Task: estimate the MACE-MPA-0 (machine-learned potential) result for SSe3TeZn5 (R3m).
Answer: cell volume per atom 24.1 Å3/atom

Task: estimate the BEEF-vdW result for the (010) surface plane of Ag3LiO6Ru2 (C2/m) (8.9 Å thick).
Answer: near-Fermi-level density of states (DOS, window half-width ≈ 0.2 eV) 0.366 states/eV per atom, spin polarization around the Fermi energy -43.34 % and maximum site-projected spin moment 1.149 μB

Q: What does r2SCAN+D3(BJ) give for a neutral Ta vacancy (site 2 of 2) in TiTa2Nb3C3 (R3) (36-atom cell)?
A: The near-Fermi-level density of states (DOS, window half-width ≈ 0.4 eV) is 0.545 states/eV per atom.

Task: estimate the HSE result for the (100) surface of TaNi5 (Cmmm) (7.2 Å film).
Answer: computed VBM–CBM gap 0.00 eV

Task: estimate the PET-OMat-S (machine-learned potential) result for the (11-20) surface plane of CoRh (P-3m1) (7.8 Å thick).
Answer: specific surface energy 2.23 J/m2

Q: What does DFT-LDA give for Al7Co3Ni4 (Pm)?
A: The near-Fermi-level density of states (DOS, window half-width ≈ 0.4 eV) is 0.538 states/eV per atom.

Task: estimate the TM result for the (001) surface of RhPt8Al2 (C2/m) (5.9 Å film) (remark: doubtful: it includes the strain energy of another functional's geometry).
Answer: specific surface energy 2.24 J/m2

Q: What does DFT-LDA give for a (100) film of CaRuCuSi2 (about 8 Å thick, with Mg for the outermost Ca)?
A: The near-Fermi-level density of states (DOS, window half-width ≈ 0.2 eV) is 0.638 states/eV per atom.

Task: estimate the DFT-LDA result for the (100) surface plane of C2CaRhRu (I-4m2) (14.8 Å thick).
Answer: electron work function 4.98 eV

Q: What does PET-MAD-S 1.6+D3(BJ) (machine-learned potential) give for a Ga dopant on a Zn site (GaZn) in ZnZr (Pm-3m) (1 out of 16)?
A: The substitutional energy is -0.57 eV.

Q: What does r²SCAN give for a Li dopant on an Au site (LiAu) in AuSiY (P31m) (1 out of 9)?
A: The near-Fermi-level density of states (DOS, window half-width ≈ 0.4 eV) is 0.175 states/eV per atom.

Q: What does MACE-MPA-0 (machine-learned potential) give for the (10-11) surface of Mn3Sn2 (R-3m) (4.5 Å film) (remark: not the ground state)?
A: The specific surface energy is 1.01 J/m2.

Q: What does HSE give for the (10-10) surface of PtAgBi2 (P-3m1) (3.8 Å film) (remark: doubtful)?
A: The electron work function is 4.46 eV.

Q: What does vdW-DF2 give for AgCu5Zn4 (P4/mmm) (remark: doubtful)?
A: The near-Fermi-level density of states (DOS, window half-width ≈ 0.4 eV) is 0.270 states/eV per atom.

Q: What does GW (G0W0@r2SCAN) give for Al2AsGa2Sb3 (C2)?
A: The computed widest band gap in the vicinity of the Fermi level is 1.368 eV and the computed HOMO-LUMO gap is 1.368 eV.

Q: What does PET-OMAD-S (machine-learned potential) give for ordered Ta0.5Nb1.5S5 (P1)?
A: The cell volume per atom is 20.4 Å3/atom.

Task: estimate the DFT-LDA result for ZrNi2Si (P63/mmc).
Answer: near-Fermi-level density of states (DOS, window half-width ≈ 0.2 eV) 0.715 states/eV per atom

Task: estimate the r2SCAN+rVV10 result for a neutral missing Fe atom (VFe) (site 4 of 4) in Fe15Ni (Pm-3m) (32 atoms per supercell) (remark: doubtful).
Answer: total spin magnetic moment of the cell 79.54 μB

Q: What does SevenNet-0 (machine-learned potential) give for a neutral missing Sr atom (VSr) (13-fold site) in Au3BiSr2 (Fmmm) (36-atom supercell, referenced to the pure elements)?
A: The defect formation energy is 2.97 eV.

Task: estimate the HSE result for a Co dopant on a Zn site (CoZn) in OZn (1 out of 24).
Answer: computed HOMO-LUMO gap 2.019 eV, total spin magnetic moment of the cell 3 μB and maximum site-projected spin moment 2.590 μB

Q: What does MACE-MPA-0 (machine-learned potential) give for Mn substituting for Co (6-fold site) in Sc3Co2In4 (P-6) (1 in 6)?
A: The substitutional energy is 0.43 eV.

Task: estimate the DFT-LDA result for Si substituting for Ni in delta-Al3Ni2 (P-3m1) (1 in 18).
Answer: near-Fermi-level density of states (DOS, window half-width ≈ 0.4 eV) 0.242 states/eV per atom

Task: estimate the BEEF-vdW result for CaGeO4Pb (Fdd2).
Answer: cell volume per atom 15.7 Å3/atom

Q: What does HSE give for the (11-20) surface plane of N2Zr3 (R3m) (6.4 Å thick)?
A: The near-Fermi-level density of states (DOS, window half-width ≈ 0.2 eV) is 0.599 states/eV per atom.